Simulation summary

* CoRhGe2 (P21/c): DFT-r2SCAN calculated electronic band gap 0.00 eV
* strontium erbium selenide (SrEr2Se4) (No. 62): DFT-HSE06 (remark: 4f levels left out) calculated electronic band gap 2.16 eV